Computed values

Co6 Ta1 W1 (P4/mmm, tetragonal), uniaxial strain ∥ [110]: -3.6%, transverse dimensions constant by PBE => mean distance to the nearest neighbour 2.463 Å, shortest distance from Ta to its first shell of neighbours 2.463 Å, longest distance from Ta to its first shell of neighbours 2.561 Å
Co2ZrSi2 (I4/mmm), +2% biaxial strain in the (001) plane, other dimensions held by PBEsol => mean distance to the nearest neighbour 2.385 Å, shortest distance from Zr to its first shell of neighbours 2.925 Å, longest distance from Zr to its first shell of neighbours 3.056 Å
Ge1 Hg1 Te2, 2D form, ε_biax = +1.2% in plane by PBEsol => mean distance to the nearest neighbour 2.712 Å, height between the outermost atoms 4.888 Å, shortest distance from Ge to its first shell of neighbours 2.648 Å, longest distance from Ge to its first shell of neighbours 2.832 Å
Mg1 N2 Sn1 (R3m, rhombohedral), fixed MgGeN₂ cell by PBE => mean distance to the nearest neighbour 1.969 Å, mean distance from the Sn site to its first shell of neighbours 1.951 Å
Ni2 Pt1 (Immm, orthorhombic), fixed Ru₂Pt cell by PBEsol => mean distance to the nearest neighbour 2.682 Å, mean distance from the Ni site to its 12 nearest neighbours 2.696 Å
Nb1 O2 (I4₁/amd, tetragonal), fixed TiO₂ cell by PBE => mean distance to the nearest neighbour 1.908 Å, mean distance from the Nb site to its 6 nearest neighbours 2.027 Å
tetragonal SrHfO₃, (001) in-plane biaxial strain of +4.5%, no out-of-plane cell relaxation by PBE => mean distance to the nearest neighbour 2.248 Å, shortest distance from O to its first shell of neighbours 2.081 Å, longest distance from O to its first shell of neighbours 2.160 Å
Co1 Fe2 Ni1 (Pmma, orthorhombic), (010) in-plane biaxial strain of +3%, no out-of-plane cell relaxation by PBEsol => mean distance to the nearest neighbour 2.504 Å, shortest distance from Fe to its first shell of neighbours 2.501 Å, longest distance from Fe to its first shell of neighbours 2.569 Å
Ba2 Nb1 O6 Ti1 (P4/mmm, tetragonal), applied [100]–[001] shear of +3.6% by PBEsol => mean distance to the nearest neighbour 2.164 Å, shortest distance from Ti to its first shell of neighbours 2.017 Å, longest distance from Ti to its first shell of neighbours 2.019 Å
Al1 Ga2 P3 (I-4m2, tetragonal), (001) in-plane biaxial strain of +3%, no out-of-plane cell relaxation by PBEsol => mean distance to the nearest neighbour 2.406 Å, shortest distance from Al to its first shell of neighbours 2.407 Å, longest distance from Al to its first shell of neighbours 2.407 Å
K3TaNb2O9 (P4mm), +1.5% shear strain between [110] and [001] by PBEsol (remark: doubtful: the cells may differ in a second way, such as a distortion that only some of them made, so their differences needn't come from the stated change) => mean distance to the nearest neighbour 2.089 Å, shortest distance from O to its first shell of neighbours 1.898 Å, longest distance from O to its first shell of neighbours 2.132 Å
Ba1 Cr1 O2 (P4/mmm, tetragonal), (001) in-plane biaxial strain of -3%, no out-of-plane cell relaxation by PBE => mean distance to the nearest neighbour 2.141 Å, shortest distance from Ba to its first shell of neighbours 2.757 Å, longest distance from Ba to its first shell of neighbours 2.757 Å
cubic TbH₂, (111) in-plane biaxial strain of -2.25%, no out-of-plane cell relaxation by PBEsol (remark: not the ground state) => mean distance to the nearest neighbour 2.206 Å, shortest distance from Tb to its first shell of neighbours 2.206 Å, longest distance from Tb to its first shell of neighbours 2.220 Å
C1 Nb1 Zr1 (P2/m, monoclinic), fixed TaNbC cell by LDA => mean distance to the nearest neighbour 2.160 Å, mean distance from the Zr site to its 3 nearest neighbours 2.220 Å
In1 Se1, 2D form, uniaxially strained by +4% along a shortest lattice vector, transverse dimensions unchanged by PBEsol => mean distance to the nearest neighbour 2.667 Å, height between the outermost atoms 3.291 Å, shortest distance from In to its first shell of neighbours 2.667 Å, longest distance from In to its first shell of neighbours 2.762 Å
Pt2 Te3 (R-3m, rhombohedral), uniaxial strain ∥ [0001]: +3.6%, transverse dimensions constant by PBE+D3(BJ) => mean distance to the nearest neighbour 2.670 Å, shortest distance from Pt to its first shell of neighbours 2.625 Å, longest distance from Pt to its first shell of neighbours 2.745 Å